Simulation summary

freestanding corundum-type Ga2O3 (α phase, R-3c) nanosheet with (11-20) faces and a thickness of 6 cation layers, planes indexed using lattice constants 5.0, 5.0, 13.4 Å, after adsorption of 2 H2O on each face of the 39 Å² cell by one-shot HSE06 on r2SCAN+rVV10 orbitals and geometries (remark: not checked against measurements) -> energy relative to the bulk β (C2/m) phase and free H2O at 0 K 128.6 meV per cation, energy of the crystal that it was cut from relative to the bulk β (C2/m) phase 72.4 meV per cation